{"compound": "InGaZnO4 with an amorphous structure", "system": "O atom (neighbours Ga at 1.91 Å (which has 5 O), Zn at 2.01 Å (4 O), In at 2.17 Å (5 O), In at 2.21 Å (5 O); 2.6 Å from the defect) at an O vacancy (charge +2; the missing O was bonded to 2 In, 1 Ga and 1 Zn; nearest metals In at 2.3 Å, Zn at 2.4 Å, In at 2.5 Å, Ga at 2.8 Å and Zn at 3.3 Å)", "method": "LAK with a full core hole on r2SCAN geometries", "remark": "such values missed their lab check; a learned potential made the glass", "O K-edge absorption onset shift relative to the same atom without the defect [eV]": -0.01, "change in oxygen K-edge X-ray absorption centroid energy from that of the same atom without the defect [eV]": -0.19}